Calculated properties

| formula | symmetry | functional | remark | enthalpy of mixing ΔH_mix from the I4/m end members CuPt₄ and MnPt₄ [meV/atom] |
|---|---|---|---|---|
| Pt₈CuMn | P4/m, tetragonal | PBEsol+SOC | not the ground state; doubtful: it includes the strain energy of another functional's geometry | -7.828 |